Computed values

W(NtBu)2(NMe2)2 adsorbed on fluorinated β-Ga2O3(010), with 2.9 terminal F and 8.7 bridging F per nm², undissociated, 0.49 molecules/nm² by r2SCAN+rVV10 (remark: the surface is metastable, as it has a lower form) => shortest bond from adsorbate W to surface F 2.20 Å, shortest bond from adsorbate N to surface Ga 2.05 Å, largest change in W-N bond length on adsorption 0.171 Å, largest change in C-N bond length on adsorption 0.053 Å, largest change in C-H bond length on adsorption -0.013 Å
exchange reaction MoO<sub>2</sub>Br<sub>2</sub>(g) + SiH<sub>3</sub>N(CH<sub>3</sub>)<sub>2</sub>(g) → MoO<sub>2</sub>(N(CH<sub>3</sub>)<sub>2</sub>)Br(g) + SiH<sub>3</sub>Br(g) by ωB97M-V//ωB97X-D3(BJ) (remark: not checked against measurements) => activation enthalpy at 298 K (from separated reactants, singlet path) 23.3 kJ/mol
amorphous Al2O3 with 7.2 OH per nm², reaction [C6H5N]H* + Mo(NMe2)4 → [C6H5N]Mo(NMe2)3* + HNMe2 (Mo(NMe2)4 = tetrakis(dimethylamido)molybdenum) at a full inhibitor layer of aniline (bound by aniline + OH* → C6H6N* + H2O; 4.5 per nm²), 1.11 nm² cell, gas at 10 Pa by transition-state theory on rev-vdW-DF2//r2SCAN+rVV10 (remark: not checked against measurements; from a constrained structure, not a true saddle; one patch of a glass that a learned potential made; the slab has a lower form; with estimated vibrations) => Arrhenius activation energy of the reaction from the adsorbed state (250 °C) 6.00 eV, log10 of the rate constant of the reaction from the adsorbed state in s⁻¹ (250 °C) -48.4, log10 of the reaction probability per collision (250 °C) -62.6
amorphous In-Ga-Zn-O (In:Ga:Zn = 1:2:1), O atom (bonded to 1 In and 3 Ga; 3.91 Å from the defect) at an O vacancy holding two H (charge 0; as two H on metals; the missing O was bonded to 1 In, 2 Ga and 1 Zn; nearest metals Zn at 1.9 Å, Ga at 2.0 Å, In at 2.2 Å, Ga at 3.0 Å and Ga at 3.2 Å) by r2SCAN meta-GGA (remark: such values missed their lab check; a learned potential made the glass; includes a lasting rearrangement of the glass) => quadrupole coupling C_Q of ¹⁷O 4.33 MHz, field-gradient asymmetry η 0.09
gas-phase reaction BMe2(CF3) → BMe2 + CF3 by a collision-limit estimate on CCSD(T)//PBE0-D3(BJ) (remark: not checked against measurements) => log10 of an upper bound on the high-pressure rate constant in s⁻¹ (200 °C) -29.8, log10 of an upper bound on the high-pressure rate constant in s⁻¹ (300 °C) -21.3, log10 of an upper bound on the high-pressure rate constant in s⁻¹ (400 °C) -15.3
TaN (tantalum nitride) (space group P-6m2, No. 187), freestanding 0.72 nm thick membrane with (0001) surface orientation, made, 5-atomic-layer slab, Ta termination on both surfaces, ordered Cl overlayer adsorbed on the upper one at a coverage of 6.7 atoms/nm² by PBEsol + non-self-consistent spin-orbit coupling on rescaled r2SCAN geometries (remark: a slightly lower magnetic state may exist) => density of states at the Fermi level (per atom of the conductor) 0.373 states/(eV atom)
gaseous Ir(C2H4)(CO)⁺, cation of: carbonyl(ethylene)iridium by ωB97M-V//ωB97X-D3(BJ) => ground-state spin multiplicity 1
tetragonal (P42/nmc) HfO2 with Mg on 3.12% of the cation sites and compensating vacancies on 1.56% of the O sites, clamped to the polar phase's (001) plane at 0% biaxial strain, in its own lowest orientation, one quasi-random Hf31MgO63 cell by r2SCAN+rVV10 (remark: the tetragonal cell is distorted, and is tetragonal only on average) => effective coordination number of Mg 4.8, mean bond length of Mg 2.067 Å, effective coordination number of Hf 6.5, mean bond length of Hf 2.125 Å, effective coordination number of O 3.3, mean bond length of O 2.126 Å